Calculated properties

BaMg5Sb4 (space group P-3m1) by r²SCAN + SOC (remark: The undoped crystal's own electrons and holes change the coefficient by 10 μV/K or more up to 10¹⁸ per cm³ at 600 K and up to 10¹⁹ at 900 K, and the second set's often at heavier doping and lower temperature too. Those values, of which some even have their sign reversed, hang on the gap, and on giving electrons and holes the same relaxation time. r2SCAN usually makes a gap too narrow. HSE06 gives these bands a gap of 0.65 eV) => undoped conductivity over relaxation time (a, 300 K) 1.7e-05 ×10¹⁸ per Ω m s, undoped conductivity over relaxation time (a, 600 K) 0.017 ×10¹⁸ per Ω m s, undoped conductivity over relaxation time (a, 900 K) 0.23 ×10¹⁸ per Ω m s, undoped conductivity over relaxation time (c, 300 K) 2.4e-05 ×10¹⁸ per Ω m s, undoped conductivity over relaxation time (c, 600 K) 0.018 ×10¹⁸ per Ω m s, undoped conductivity over relaxation time (c, 900 K) 0.19 ×10¹⁸ per Ω m s
Gd₃B₂O₆F₃ (space group C2/c), at 300 K by r2SCAN meta-GGA => frequency below which heat is carried (50%) 51 cm-1, frequency below which heat is carried (90%) 235 cm-1